HSE06 hybrid DFT predicts that Ca₄FH₇ (P4̄3m) has a median of the optical transition energies of 8.280 eV and a ΔE_mix vs. Fm3̄m CaF₂ and Fm3̄m CaH₂ of 0.749 meV per atom.
r²SCAN+rVV10 gives montroydite (mercuric oxide) (Pnma) a median of the optical transition energies of 5.675 eV.
HSE06 hybrid DFT predicts that Al₄As₂InSb₃ (Cm) has a median of the optical transition energies of 4.343 eV.
HSE06 hybrid DFT predicts that O₆ScY₃ (R3̄) has a median of the optical transition energies of 10.38 eV.
r2SCAN meta-GGA gives AsAu₃CsRb₂Sb (Cm) a median of the optical transition energies of 3.435 eV.
GW (G₀W₀@PBEsol) predicts that Au2GeO3 (Cc) has a median of the optical transition energies of 6.946 eV.
r²SCAN+rVV10 gives Se₃Sr₂Te₃ (Cm) a median of the optical transition energies of 3.030 eV and a ΔE_mix vs. P4̄21m SrTe₃ and P4̄21m SrSe₃ of -43.95 meV per atom.
DD-RSH-CAM predicts that BaSr3O8 (Pmm2) has a median of the optical transition energies of 14.04 eV.